## reaction Ni(Cp)* → Ni* + (Cp)* on Si-terminated NiSi2(111)
harmonic transition-state theory on rev-vdW-DF2 results
remark: this method missed its lab check on barriers
log10 of the forward rate constant in s⁻¹ (200 °C): 7.8
log10 of the forward rate constant in s⁻¹ (300 °C): 8.8
log10 of the forward rate constant in s⁻¹ (400 °C): 9.4
log10 of the backward rate constant in s⁻¹ (300 °C, per site at unit coverages): 10.6

## CH₂C(O)O + O → CHC(O)O + OH reaction with all species adsorbed on Ir(211)
harmonic transition-state theory on r2SCAN+rVV10//rev-vdW-DF2 results
remark: the same calculation in rev-vdW-DF2 missed its lab check on barriers
log10 of the forward rate constant in s⁻¹ (200 °C, per site at unit coverages): -5.1
log10 of the forward rate constant in s⁻¹ (300 °C, per site at unit coverages): -2.0
log10 of the forward rate constant in s⁻¹ (400 °C, per site at unit coverages): 0.2
log10 of the backward rate constant in s⁻¹ (300 °C, per site at unit coverages): -2.2

## the reaction NHNH* → NHN* + H* on Cu(111)
harmonic transition-state theory on optB88-vdW//rev-vdW-DF2 results
remark: the same calculation in rev-vdW-DF2 missed its lab check on barriers
log10 of the forward rate constant in s⁻¹ (200 °C): 2.3
log10 of the forward rate constant in s⁻¹ (300 °C): 4.2
log10 of the forward rate constant in s⁻¹ (400 °C): 5.5
log10 of the backward rate constant in s⁻¹ (300 °C, per site at unit coverages): 5.6
log10 of the reaction probability per collision from the gas (300 °C): -5.0

## Rh(CH₂CHCCH₂)_ads → Rh_ads + CH₂CHCCH₂_ads on rhodium (111)
harmonic transition-state theory on rev-vdW-DF2 results
remark: this method missed its lab check on barriers; the saddle has no imaginary mode on a rigid slab
log10 of the forward rate constant in s⁻¹ (200 °C): 9.1
log10 of the forward rate constant in s⁻¹ (300 °C): 9.7
log10 of the forward rate constant in s⁻¹ (400 °C): 10.2
log10 of the backward rate constant in s⁻¹ (300 °C, per site at unit coverages): 11.7

## the reaction Ti(N(CH3)2)3(Cp)* → Ti(cyclo[CCHCHCHCH])(N(CH3)2)3* + H* on Al-terminated Al3Ti(110)
harmonic transition-state theory on rev-vdW-DF2 results
remark: this method missed its lab check on barriers
log10 of the forward rate constant in s⁻¹ (200 °C): 2.7
log10 of the forward rate constant in s⁻¹ (300 °C): 4.4
log10 of the forward rate constant in s⁻¹ (400 °C): 5.6
log10 of the backward rate constant in s⁻¹ (300 °C, per site at unit coverages): 3.5
log10 of the reaction probability per collision from the gas (300 °C): -6.9

## the reaction Ti(N(CH3)2)2(NH3)Cl* → Ti(N(CH3)2)2(NH2)Cl* + H* on N/Ti-terminated TiN(100)
harmonic transition-state theory on rev-vdW-DF2 results
remark: this method missed its lab check on barriers
log10 of the forward rate constant in s⁻¹ (200 °C): 6.6
log10 of the forward rate constant in s⁻¹ (300 °C): 7.4
log10 of the forward rate constant in s⁻¹ (400 °C): 8.0
log10 of the backward rate constant in s⁻¹ (300 °C, per site at unit coverages): 2.0

## reaction ring-C6* → chain-C6* on Ni/Si-terminated NiSi(111), chain-C6: a chain of bare carbon atoms, ring-C6: a ring of bare carbon atoms
harmonic transition-state theory on optB88-vdW//rev-vdW-DF2 results
remark: the same calculation in rev-vdW-DF2 missed its lab check on barriers; the surface itself rearranges
log10 of the forward rate constant in s⁻¹ (200 °C): -8.1
log10 of the forward rate constant in s⁻¹ (300 °C): -4.2
log10 of the forward rate constant in s⁻¹ (400 °C): -1.4
log10 of the backward rate constant in s⁻¹ (300 °C): 1.5

## surface reaction Pt(CH₃)₃(a) → Pt(CH₃)₂(a) + CH₃(a) over Si-terminated PtSi(011) (axes b < a < c)
harmonic transition-state theory on r2SCAN+rVV10//rev-vdW-DF2 results
remark: the same calculation in rev-vdW-DF2 missed its lab check on barriers; no saddle was found on the path
log10 of the forward rate constant in s⁻¹ (200 °C): 13.0
log10 of the forward rate constant in s⁻¹ (300 °C): 13.1
log10 of the forward rate constant in s⁻¹ (400 °C): 13.1

## the reaction SiH3* → SiH2* + H* on Mo(111)
harmonic transition-state theory on optB88-vdW//rev-vdW-DF2 results
remark: the same calculation in rev-vdW-DF2 missed its lab check on barriers
log10 of the forward rate constant in s⁻¹ (200 °C): 10.6
log10 of the forward rate constant in s⁻¹ (300 °C): 11.0
log10 of the forward rate constant in s⁻¹ (400 °C): 11.4
log10 of the backward rate constant in s⁻¹ (300 °C, per site at unit coverages): 8.3

## the reaction SiHI3* → SiI3* + H* on Ru/Si-terminated CsCl-type RuSi(110)
harmonic transition-state theory on r2SCAN+rVV10//rev-vdW-DF2 results
remark: the same calculation in rev-vdW-DF2 missed its lab check on barriers; the path may rise further; it probably has a faster way to split; only an estimate, as no saddle converged
log10 of the forward rate constant in s⁻¹ (200 °C): 10.1
log10 of the forward rate constant in s⁻¹ (300 °C): 10.6
log10 of the forward rate constant in s⁻¹ (400 °C): 10.9
log10 of the backward rate constant in s⁻¹ (300 °C, per site at unit coverages): -3.3
log10 of the reaction probability per collision from the gas (300 °C): 0.0

## cyclo[C(C(CH₂)₂)CH(O)CHC(C)CHCH]* + O* → cyclo[C(C(CH)(CH₂))CH(O)CHC(C)CHCH]* + OH* on Ru(0001)
harmonic transition-state theory on r2SCAN+rVV10//rev-vdW-DF2 results
remark: the same calculation in rev-vdW-DF2 missed its lab check on barriers
log10 of the forward rate constant in s⁻¹ (200 °C, per site at unit coverages): -7.2
log10 of the forward rate constant in s⁻¹ (300 °C, per site at unit coverages): -3.6
log10 of the forward rate constant in s⁻¹ (400 °C, per site at unit coverages): -1.1
log10 of the backward rate constant in s⁻¹ (300 °C, per site at unit coverages): 4.2

## Al(C₂H₅)(CH₃)* dissociation to Al(C₂H₅)* + CH₃* on Al₃Ta(110)-Al
harmonic transition-state theory on optB88-vdW//rev-vdW-DF2 results
remark: the same calculation in rev-vdW-DF2 missed its lab check on barriers; the saddle has no imaginary mode on a rigid slab
log10 of the forward rate constant in s⁻¹ (200 °C): 8.0
log10 of the forward rate constant in s⁻¹ (300 °C): 8.7
log10 of the forward rate constant in s⁻¹ (400 °C): 9.2
log10 of the backward rate constant in s⁻¹ (300 °C, per site at unit coverages): 10.6

## the reaction SiF2* → SiF* + F* on Si/Ti-terminated Ti5Si3(0001)
harmonic transition-state theory on rev-vdW-DF2 results
remark: this method missed its lab check on barriers; the program warned about an electronic state; the barrier may be too low, as DFT didn't follow the whole path
log10 of the forward rate constant in s⁻¹ (200 °C): 7.9
log10 of the forward rate constant in s⁻¹ (300 °C): 8.9
log10 of the forward rate constant in s⁻¹ (400 °C): 9.6
log10 of the backward rate constant in s⁻¹ (300 °C, per site at unit coverages): 2.9
log10 of the reaction probability per collision from the gas (300 °C): 0.0

## the reaction CNH* → NH* + C* on Co/Si-terminated CoSi2(110)
harmonic transition-state theory on RPBE//rev-vdW-DF2 results
log10 of the forward rate constant in s⁻¹ (200 °C): -4.4
log10 of the forward rate constant in s⁻¹ (300 °C): -1.8
log10 of the forward rate constant in s⁻¹ (400 °C): 0.1
log10 of the backward rate constant in s⁻¹ (300 °C, per site at unit coverages): -1.7

## F atom transfer from adsorbed SiF₄ to the Si-terminated Mo₃Si(110) surface, leaving SiF₃*
harmonic transition-state theory on rev-vdW-DF2 results
remark: this method missed its lab check on barriers
log10 of the forward rate constant in s⁻¹ (200 °C): 5.0
log10 of the forward rate constant in s⁻¹ (300 °C): 6.1
log10 of the forward rate constant in s⁻¹ (400 °C): 7.0
log10 of the backward rate constant in s⁻¹ (300 °C, per site at unit coverages): 2.5
log10 of the reaction probability per collision from the gas (300 °C): -7.1

## dissociation of CNH* into NH* and C* on Si-terminated C49 TiSi₂(021) (lattice parameters a < c < b)
harmonic transition-state theory on r2SCAN+rVV10//rev-vdW-DF2 results
remark: the same calculation in rev-vdW-DF2 missed its lab check on barriers
log10 of the forward rate constant in s⁻¹ (200 °C): 5.6
log10 of the forward rate constant in s⁻¹ (300 °C): 6.9
log10 of the forward rate constant in s⁻¹ (400 °C): 7.9
log10 of the backward rate constant in s⁻¹ (300 °C, per site at unit coverages): -6.0

## the reaction Co(CH2CCH2)(CO)3* → Co(CO)3* + CH2CCH2* on Co(0001)
harmonic transition-state theory on optB88-vdW//rev-vdW-DF2 results
remark: the same calculation in rev-vdW-DF2 missed its lab check on barriers
log10 of the forward rate constant in s⁻¹ (200 °C): 9.2
log10 of the forward rate constant in s⁻¹ (300 °C): 9.9
log10 of the forward rate constant in s⁻¹ (400 °C): 10.4

## *CH₃NCH₂ → *CH₃NCH + *H on the Al/Sc-terminated Al₃Sc(111) facet
harmonic transition-state theory on rev-vdW-DF2 results
remark: this method missed its lab check on barriers
log10 of the forward rate constant in s⁻¹ (200 °C): 7.7
log10 of the forward rate constant in s⁻¹ (300 °C): 8.7
log10 of the forward rate constant in s⁻¹ (400 °C): 9.3
log10 of the backward rate constant in s⁻¹ (300 °C, per site at unit coverages): 8.4
log10 of the reaction probability per collision from the gas (300 °C): 0.0

## the reaction cyclo[C(CH2CH3)CH2CH2CHCH]* → EtCpH* + H* on Al/Ni-terminated NiAl(110), EtCpH: 1-ethylcyclopentadiene
harmonic transition-state theory on rev-vdW-DF2 results
remark: this method missed its lab check on barriers
log10 of the forward rate constant in s⁻¹ (200 °C): 8.3
log10 of the forward rate constant in s⁻¹ (300 °C): 9.3
log10 of the forward rate constant in s⁻¹ (400 °C): 10.0
log10 of the backward rate constant in s⁻¹ (300 °C, per site at unit coverages): 8.1

## reaction CH* → C* + H* on Si-terminated hexagonal MoSi2(10-11)
harmonic transition-state theory on RPBE//rev-vdW-DF2 results
log10 of the forward rate constant in s⁻¹ (200 °C): -3.3
log10 of the forward rate constant in s⁻¹ (300 °C): -0.4
log10 of the forward rate constant in s⁻¹ (400 °C): 1.6
log10 of the backward rate constant in s⁻¹ (300 °C, per site at unit coverages): 1.1

## dissociation step *CCCHCO → *CHCO + *C2 on the (110) facet of W
harmonic transition-state theory on RPBE//rev-vdW-DF2 results
log10 of the forward rate constant in s⁻¹ (200 °C): 5.3
log10 of the forward rate constant in s⁻¹ (300 °C): 6.7
log10 of the forward rate constant in s⁻¹ (400 °C): 7.7
log10 of the backward rate constant in s⁻¹ (300 °C, per site at unit coverages): -2.3

## elementary step Ru(C₆H₆)* → Ru* + C₆H₆* on the Al-terminated RuAl(100) slab
harmonic transition-state theory on RPBE//rev-vdW-DF2 results
remark: only an estimate, as no saddle converged
log10 of the forward rate constant in s⁻¹ (200 °C): -9.8
log10 of the forward rate constant in s⁻¹ (300 °C): -5.8
log10 of the forward rate constant in s⁻¹ (400 °C): -3.0
log10 of the backward rate constant in s⁻¹ (300 °C, per site at unit coverages): 5.2

## the reaction HCl* + O* → OH* + Cl* on Co/Si-terminated CoSi(100)
harmonic transition-state theory on RPBE//rev-vdW-DF2 results
remark: no saddle, as the path falls straight to the products
log10 of the forward rate constant in s⁻¹ (200 °C, per site at unit coverages): 11.5
log10 of the forward rate constant in s⁻¹ (300 °C, per site at unit coverages): 11.5
log10 of the forward rate constant in s⁻¹ (400 °C, per site at unit coverages): 11.6
log10 of the backward rate constant in s⁻¹ (300 °C, per site at unit coverages): 1.8

## the reaction HfCl* → Hf* + Cl* on Si-terminated HfSi(210) (axes b < c < a)
harmonic transition-state theory on r2SCAN+rVV10//rev-vdW-DF2 results
remark: the same calculation in rev-vdW-DF2 missed its lab check on barriers
log10 of the forward rate constant in s⁻¹ (200 °C): -1.2
log10 of the forward rate constant in s⁻¹ (300 °C): 1.2
log10 of the forward rate constant in s⁻¹ (400 °C): 2.9
log10 of the backward rate constant in s⁻¹ (300 °C, per site at unit coverages): 10.9

## reaction chain-C6* → CCCCC* + C* on Al/Ir-terminated IrAl(110), chain-C6: a chain of bare carbon atoms
harmonic transition-state theory on r2SCAN+rVV10//rev-vdW-DF2 results
remark: the same calculation in rev-vdW-DF2 missed its lab check on barriers
log10 of the forward rate constant in s⁻¹ (200 °C): -8.5
log10 of the forward rate constant in s⁻¹ (300 °C): -4.8
log10 of the forward rate constant in s⁻¹ (400 °C): -2.2
log10 of the backward rate constant in s⁻¹ (300 °C, per site at unit coverages): 0.4

## SiH₃CH₃* dissociation to SiH₂CH₃* + H* over Si-terminated TiSi(210) (lattice constants b < c < a)
harmonic transition-state theory on optB88-vdW//rev-vdW-DF2 results
remark: the same calculation in rev-vdW-DF2 missed its lab check on barriers
log10 of the forward rate constant in s⁻¹ (200 °C): 10.9
log10 of the forward rate constant in s⁻¹ (300 °C): 11.3
log10 of the forward rate constant in s⁻¹ (400 °C): 11.6
log10 of the backward rate constant in s⁻¹ (300 °C, per site at unit coverages): 10.3
log10 of the reaction probability per collision from the gas (300 °C): 0.0

## reaction cyclo[CCCHCHCH]* → CHCHCHCC* on Ni-terminated δ-Ni2Si(100) (axes b < a < c)
harmonic transition-state theory on rev-vdW-DF2 results
remark: this method missed its lab check on barriers
log10 of the forward rate constant in s⁻¹ (200 °C): -0.2
log10 of the forward rate constant in s⁻¹ (300 °C): 2.1
log10 of the forward rate constant in s⁻¹ (400 °C): 3.8
log10 of the backward rate constant in s⁻¹ (300 °C): 8.7